Computed values

## MgAg14Al (space group Amm2), neutral Ag vacancy (site 4 of 7), 32-atom cell
DFT (PBEsol) results
remark: doubtful
density of states within about 0.4 eV of the Fermi level: 0.306 states/eV per atom

## triclinic Re₂SSe₃ (space group P1̄, No. 2), isolated sheet, layer count 1
rVV10 results
ionization energy: 5.43 eV

## tetragonal CuPd₂Ta (space group I4/mmm, No. 139)
mBEEF results
density of states within about 0.2 eV of the Fermi level: 0.474 states/eV per atom
mean Fermi velocity: 2.718 10⁵ m/s

## monoclinic Al₃InP₂As₂ (space group Pm, No. 6), Pᵢ⁰, vs. pure elements, 32 atoms/cell
HSE06 hybrid DFT results
remark: doubtful: it includes the strain energy of another functional's geometry
defect formation energy: 2.79 eV

## orthorhombic SiS₂, Ge_S, 1 of 24 replaced
rVV10 results
theoretical widest gap near the Fermi level: 1.897 eV
theoretical gap between filled and empty levels: 1.897 eV

## orthorhombic Zr₃S (space group Cmcm, No. 63)
r2SCAN meta-GGA results
theoretical band gap: 0.00 eV

## rhombohedral ZnSc₃Ca₃S₈ (space group R3̄m, No. 166), Te_S (6-fold site), 1 of 16 replaced
PET-OMAD-S (machine-learned potential) results
substitution energy: 2.29 eV

## SrAuP (space group P63/mmc), (11-20) surface, 4.3 Å film
HSE06 hybrid DFT results
ionization energy: 3.82 eV

## monoclinic BaPt₂GeBi(100) surface (space group P2₁/m, No. 11), 14.3-Å-thick slab
HISS results
theoretical band gap: 0.00 eV

## hexagonal AgBaSi (space group P6₃/mmc, No. 194)
DFT-LDA results
remark: doubtful: it includes the strain energy of another functional's geometry
energy of formation: -0.35 eV/atom

## theta-Al2Cu (space group I4/mcm)
HSE06 hybrid DFT results
density of states within about 0.4 eV of the Fermi level: 0.278 states/eV per atom

## triclinic GaAuTe₃(010) surface (space group P1̄, No. 2), 6.4-Å-thick slab
HISS results
electron affinity: 4.08 eV

## Cd3ZnTe3Se (space group Cm)
DFT (PBEsol) results
bulk modulus: 47 GPa

## GaAlSe3 (space group R3c), (11-20) surface, 12.9 Å film
r2SCAN meta-GGA results
remark: doubtful: the cells may differ in a second way, such as a distortion that only some of them made, so their differences needn't come from the stated change
ionization energy: 6.38 eV

## rhombohedral Au₃K₃As₂ (space group R3̄m, No. 166), Pb_Au, 1 of 12 replaced
MACE-MPA-0 (machine-learned potential) results
substitution energy: 1.07 eV

## Y6As2PTe3 (space group P-1), neutral Y vacancy (next to 2 As, 1 P and 3 Te), 36-atom cell
r2SCAN meta-GGA results
mean outward shift of the defect site's first shell of neighbours: 0.017 Å
largest shift of a host atom: 0.089 Å

## Sc4AlInSe2 (space group P2/m)
DFT (PBEsol) results
volume: 21.1 Å³/atom

## monoclinic SnCdCu₂S₃Se (space group Cm, No. 8), Sb_Sn, 1 of 4 replaced
HSE06 hybrid DFT results
substitution energy: 1.69 eV

## trigonal Y₃Sb₂S(101̄0) surface (space group P3̄m1, No. 164), 3.6-Å-thick slab
r2SCAN meta-GGA results
density of states within about 0.2 eV of the Fermi level: 0.836 states/eV per atom

## Ti5Ni4Pd2Al (space group Imm2)
DFT-LDA results
density of states within about 0.4 eV of the Fermi level: 1.102 states/eV per atom
largest spin moment on one atom: 0.000 μB

## tetragonal W₂SrBaO₈ (space group I4̄, No. 82)
PET-OMat-S (machine-learned potential) results
bulk modulus: 57 GPa

## orthorhombic Ni₄V₃Si₄ (space group Immm, No. 71), Ge_Si (8-fold site), 1 of 12 replaced
HSE06 hybrid DFT results
density of states within about 0.4 eV of the Fermi level: 0.266 states/eV per atom
spin polarisation near the Fermi level: 2.10 %
largest spin moment on one atom: 2.060 μB

## monoclinic GaCuOS (space group P2₁/c, No. 14)
HSE06 hybrid DFT results
lattice constant a: 8.614 Å
lattice constant b: 5.440 Å
lattice constant c: 5.870 Å
density: 4.387 g/cm³
mean distance to the nearest neighbour: 2.058 Å
β of the conventional cell: 93.63 °

## hexagonal Al₅Ga(112̄0) surface (space group P6̄m2, No. 187), 5.7-Å-thick slab
MS0 results
remark: doubtful: it includes the strain energy of another functional's geometry
surface energy: 0.93 J/m2

## rhombohedral Ga₅PAs₃Sb(112̄0) surface (space group R3m, No. 160), 6.1-Å-thick slab
DFT (PBEsol) results
ionization energy: 5.00 eV

## monoclinic CuSbS₂(001) surface (space group C2/c, No. 15), 5.3-Å-thick slab
HSE06 hybrid DFT results
remark: doubtful
ionization energy: 5.21 eV
measured: CuSbS2 (Pnma): ionisation energy 4.98 eV (surface cleaned in vacuo, no thermal treatment, Sb- and S-rich surface, XPS)

## BaLa5Sb6 (space group C2/m), (010) surface, 13.9 Å film
HSE06 hybrid DFT results
theoretical band gap: 0.00 eV

## tetragonal Al₂Co₄NbTi (space group P4/mmm, No. 123)
DFT (PBEsol) results
density: 7.221 g/cm³
mean distance to the nearest neighbour: 2.520 Å
mean distance from Ti to its 8 nearest neighbours: 2.516 Å
mean distance from Nb to its 8 nearest neighbours: 2.532 Å

## rhombohedral AuCs₅As₂ (space group R3̄m, No. 166)
HSE12 results
theoretical widest gap near the Fermi level: 1.521 eV
theoretical gap between filled and empty levels: 1.521 eV

## Pd5Zn2Al (space group I4/mmm), (100) surface, 4.0 Å film
HSE06 hybrid DFT results
density of states within about 0.2 eV of the Fermi level: 0.320 states/eV per atom

## tetragonal GaIn₄P₅(100) surface (space group I4̄, No. 82), 9.1-Å-thick slab
r2SCAN meta-GGA results
surface energy: 1.06 J/m2

## VWGe4 (space group C2/m)
DFT (PBEsol) results
volume: 14.6 Å³/atom